- O vacancy near the interface of amorphous SiO2 on one-layer MoS2, layer: amorphous SiO2, distance from interface 2: 4.0 Å, bonded atoms: 2 Si: HSE06+D3(BJ) (remark: one site in one model) spin-only total magnetic moment of the supercell, charge state +2 0.00 μB, d(Si–Si), shortest across the vacancy in the +2 charge state 4.74 Å
- AlN(10-10) with 1 ML of NH2 on Al and 1 ML of H on N (1 ML = one per top-layer atom of that element), C atom (in C3H10AlN2O; bonded to 3 H and C; one of 2 alike) of the adsorbed product of the step N-AlMe(OiPr)* + N2H4 → N-Al(OiPr)(NHNH2)* + CH4 (earlier: AlMe2(OiPr) monomer binds at N-H and loses Me as CH4), surface coverage 1.08 nm⁻²: PBEsol ΔSCF on r²SCAN+rVV10 geometries (remark: its lab check passed, but had no case like this; the product may have lower forms) C 1s binding energy (referenced to the vacuum level of the adsorbate-free surface, calibrated to one measured line) 289.28 eV
- beta-Ga2O3 (C2/m), Be-Si pair (Be(Ga)–Si(Ga)), charge +1, spin 1/2, on the Ga site with 4 O at a mean 1.84 Å and the Ga site with 4 O at a mean 1.84 Å, about Cs symmetry, nucleus: O with 1 Be at 2.04 Å and 2 Ga at 2.06 Å, with the most spin: r²SCAN on HSE06 geometries ¹⁷O quadrupole coupling constant -12.6 MHz, spin density integrated over the atom's Voronoi cell 0.844 electrons
- fluorite CaF2, F-F pair (F(i)–F(i)), minimum-energy configuration at every charge state: DFT-r2SCAN (remark: the supercell may bias an open shell's anisotropy; not checked against measurements) P_min (q = 0), lowest principal value of the elastic dipole tensor P_ij (P > 0 for expansion) 5.8 eV, middle principal value of the elastic dipole tensor P_ij at q = 0 (positive = expands the crystal) 8.2 eV, maximum eigenvalue of the elastic dipole tensor P_ij for q = 0 (positive = expansive) 10.9 eV
- cubic Ta (Im-3m), random substitution of tantalum by silver, concentration of 6.0 per 100 host sites: r²SCAN on PBEsol geometries g(E_F), electronic density of states per atom at the Fermi level 1.0 states/(eV atom)
- a-GaZnO (Ga:Zn = 2:1), O atom (bonded to 1 Ga and 2 Zn at 1.81 to 1.92 Å), non-defective cell, melt-quench realization 7: HSE06 on r²SCAN geometries (remark: such values missed their lab check; a learned potential made the glass) oxygen-17 quadrupolar coupling C_Q 5.90 MHz
- inward diffusion of H at the Pt(111) surface, 2.1 H atoms/nm², from its most stable site up to 2.15 Å deep to that 2.15 to 4.3 Å deep: r²SCAN+rVV10 on rescaled rev-vdW-DF2 geometries (remark: not checked against measurements; not the effective barrier, as the route passes a lower minimum that would trap the atom) transition-state energy relative to the initial state, excluding zero-point energy 0.36 eV
- V_N defect in the interface region of Al2SiO5 on GaN(0001), 4.1 Å into the GaN from interface 1, the Ga face, (0001), of GaN against Al2SiO5, total charge +1, reaction: the N vacancy + H2 → 2 H on its cations: DFT-r2SCAN (remark: one path at one site in one model; the H2 is bound to the site; the start is hardly a minimum; more than one step, with one saddle converged; only H's modes are counted; not checked against measurements) zero-point energy correction to the forward activation energy, with hydrogen -0.063 eV, zero-point energy of the transition state minus that of the reactant state, with deuterium -0.045 eV, zero-point contribution to the barrier of the back reaction with hydrogen -0.011 eV, change in reverse barrier height due to zero-point energy, D case -0.008 eV, reaction ZPE change, products minus reactants, with ¹H -0.052 eV, zero-point energy contribution to ΔE of reaction, with deuterium -0.037 eV
- α-cristobalite SiO2(101) surface with 4.9 single silanol groups per nm², band of the bend of OH bonded to Si (mixed with the motion of the slab's own bonds; the lower in wavenumber of 2 such; one mode per cell) at the reacting site after the step O-HfBr3* + NH3 → O-HfBr2(NH2)* + HBr (earlier: HfBr4 binds at O-H and loses Br as HBr), cell covering 1.6 square nanometres: rev-vdW-DF2 (remark: not checked against measurements; the product may have lower forms; less sure, as it couples to atoms that were held) per-cell infrared absorption intensity for light polarized normal to the surface 86 km/mol
- cubic ScAl (Pm-3m), vacancy-mediated Ni diffusion, on the Sc sublattice, in a pair with one Sc vacancy: RPBE on r²SCAN geometries (remark: the same calculation in r2SCAN missed its lab check; the whole cell distorts, so it may depend on the cell's size; may not be converged with the cell's size; an upper bound) E_a for diffusion at constant c_v 1.48 eV
- S-doped GaAlAs2 (P-4m2, 1.56% of As sites substituted, 3.4×10²⁰ cm⁻³), long-range-ordered alloy, regularly spaced neutral dopants, constrained to the pristine r2SCAN cell, no SO coupling: TASK on r²SCAN geometries (remark: the same calculation in HSE06 missed its lab check) m*_e,opt of the undoped host in the RBA at matched carrier density 0.281 mₑ, unscreened plasmon energy of the undoped host at matched electron density in the rigid-band approximation (RBA) 1.30 eV
- hydroxylated α-Al2O3(0001), with 15.3 bridging OH per nm², band of the Al-O stretch of OH bonded to two Al and Mo (mixed with the bend of OH bonded to two Al and Mo; antisymmetric Mo-O stretch of O bonded to two Al and Mo; one mode per cell) at the reacting site before the step O-H* + (O)2MoF4* → (O)3MoF3* + HF (earlier: MoF6 binds at O-H and loses F as HF, then the grafted group loses F as HF to another O-H), 1.4 nm² cell: r²SCAN+rVV10 (remark: such values missed their lab check in r2SCAN+rVV10; less sure, as it couples to atoms that were held) harmonic wavenumber 697 1/cm
- Al0.25Ga0.75N/GaN(0001) with the Al0.25Ga0.75N coherently strained to the substrate, Ga atom (bonded to 4 N at 1.93 to 1.95 Å; 2.4 Å from the defect's centre; 6.1 Å into the GaN from the interface at the Ga face (0001) of GaN) at interstitial H (charge +1; 5.4 Å into the GaN from the interface at the N face (000-1) of GaN) in a stack: PBEsol ΔSCF on HSE06 geometries (remark: atoms' shifts narrowly missed their lab check; one small model of the interface; the alloy is an ordered stand-in) initial-state contribution to the Ga 2p core-level shift relative to the mean line position inside defect-free GaN 0.36 eV, Ga 2p core-level shift due to final-state screening, measured from the interior average of the GaN with the defect absent 0.01 eV
- La2Si2O7 glass, one Kr atom, at the bottleneck of one simulation cell, centered 1.98 Å from the nearest atom of the unperturbed glass, shortest guest–host contact Kr···O 2.78 Å: r²SCAN+rVV10 (remark: a learned potential made the glass; bonds of the glass change; the gas only turns or shifts at the saddle; a lower path may be missing) hop length d over the migration barrier 0.1 Å, largest shift in position of a glass atom from before to after the hop 1.7 Å, activation energy for that single hop out of the shallower well (coarser computational settings) 0.77 eV, ΔE‡ for that one hop from the deeper to the shallower site (coarser settings) 1.42 eV
- gas-phase dissociation Y(vinyl)3⁻ → Y(vinyl)2⁻ + C2H3: ωB97M-V//ωB97X-D3(BJ) (remark: not checked against measurements) dissociation energy D_0 3.10 eV
- the reaction NiCp(NO)* + O* → Ni(NO)* + cyclo[CH(O)CHCHCHCH]* on Ni(111): optB88-vdW//rev-vdW-DF2 (remark: this method puts whole depositions too far uphill; a ligand is bound by another atom than usual) reaction energy relative to isolated adsorbed species, without coadsorbate interactions 1.04 eV
- a-HfO2/a-InGaZn4O7 stack, Hf atom (bonded to 5 O at 1.96 to 2.32 Å and 1 N at 2.31 Å; bonded to the added N; 0.5 Å into the amorphous HfO2 from the interface) at an O vacancy with added N (charge +2; spin moment 1 μB; 0.6 Å into the amorphous HfO2 from the interface) in a stack: PBEsol ΔSCF on HSE06 geometries (remark: atoms' shifts narrowly missed their lab check; one small model of the interface; includes a wider rearrangement of the stack; the frozen core made Hf's shifts 21% too large in test molecules) initial-state contribution to the Hf 4f core-level shift relative to the mean line position inside defect-free amorphous HfO2 -0.11 eV, total minus initial-state Hf 4f BE shift, both measured from the mean line inside the amorphous HfO2 with the defect absent -0.03 eV
- gas-phase protolysis YCp3 + CH3OH → Y(CH3O)Cp2 + CpH: transition-state theory with Eckart tunneling on PW6B95-D3(BJ)//ωB97X-D3(BJ) (remark: the same calculation in ωB97M-V missed its lab check on rates) log10 of the high-pressure-limit rate constant (cm³ molecule⁻¹ s⁻¹) at 100 °C -16.1, log10 of the high-pressure-limit rate constant (cm³ molecule⁻¹ s⁻¹) at 200 °C -15.6, log10 of the high-pressure-limit rate constant (cm³ molecule⁻¹ s⁻¹) at 300 °C -15.3, log10 of the high-pressure-limit rate constant (cm³ molecule⁻¹ s⁻¹) at 400 °C -15.0
- hexagonal TiB2 (P6/mmm), B-site Ir: DFT-r2SCAN (remark: not checked against measurements; may not be converged with the cell's size) Ir impurity formation energy, referenced to bulk Ir and bulk B 6.27 eV
- tetragonal Ti2CN (I41/amd), vacancy-mediated Li diffusion, ordered alloy, substitutional on the Ti site, paired with a Ti vacancy: RPBE on r²SCAN geometries (remark: the same calculation in r2SCAN missed its lab check) E_a for diffusion at constant c_v 3.60 eV
- SnO2:As (P42/mnm, 2.08% of Sn sites, [As] = 5.7×10²⁰ cm⁻³), regularly spaced neutral dopants, constrained to the pristine r2SCAN cell, no SO coupling: DFT-r2SCAN (remark: not checked against measurements) electron Fermi energy (E_F − E_c) with the donors replaced by host atoms and their electrons compensated by jellium 0.900 eV
- amorphous In-Zn oxide (In:Zn = 5:1), O atom (of a hydroxyl; neighbours In at 2.12 Å (which has 5 O), In at 2.21 Å (6 O); H at 0.993 Å; 0.99 Å from the defect) at interstitial H (charge +1; as a hydroxyl; nearest metals In at 2.6 Å, In at 2.7 Å, In at 2.8 Å, In at 2.9 Å and In at 3.1 Å): r²SCAN ΔSCF (remark: a learned potential made the glass; without the cell's charged background, about 0.2 eV higher per unit of positive charge) O 1s core-level shift (CLS) from the mean O binding energy in the pristine film 1.23 eV
- a single Si adatom on Hf(0001): DFT-PBEsol (remark: the same calculation in r2SCAN+rVV10 missed its lab check on barriers) minimum activation energy for surface diffusion by hopping 0.191 eV
- 4H-SiC, S-Si pair (S(C)–Si(C)), 4H polytype, charge +2, on the C site with 4 Si at 1.89 Å, atom: Si with 4 Si at 2.13 to 2.16 Å, part of the defect: HSE06 ΔSCF on r²SCAN geometries (remark: such values missed their lab check; the frozen core may make Si's shifts 10 to 20% too large) Si 2p binding energy minus its site-averaged value in the defect-free lattice -2.19 eV